| compound | space group | system | theory | remark | result |
|---|---|---|---|---|---|
| hexagonal Nb1 Si2 | P6_222 | vacancy-mediated migration of Pt, Si sublattice, paired with V_Si, rich limits at the elemental references or the onset of spontaneous vacancy formation, other compounds not considered | RPBE on r2SCAN geometries | the same calculation in r2SCAN missed its lab check; diffusion in real samples may be far faster | activation energy for diffusion including vacancy formation in the niobium-rich limit 2.03 eV; activation energy for diffusion including vacancy formation in the silicon-rich limit 2.82 eV |
| a C dangling bond (backed by three Si) with added S near the interface of SiO2 on the polar faces of 4H-SiC | - | 0.9 Å into the 4H-SiC from interface 2, the C face, (000-1), of 4H-SiC against SiO2 | HISS | one site in one model; the site was built around H, so may be tight; a lower structure may be missing; its depth differs with its charge; not checked against measurements | E_bind of S (isolated-atom reference, positive = stable against loss of the atom), same charge +1 with and without the atom 3.04 eV; E_bind of S (isolated-atom reference, positive = stable against loss of the atom), same charge 0 with and without the atom 2.31 eV; E_bind relative to an isolated S atom (Fermi energy at the 4H-SiC VBM, positive for exothermic binding) 2.94 eV; energy released on binding a free S atom with the Fermi level in the middle of the 4H-SiC band gap 2.31 eV |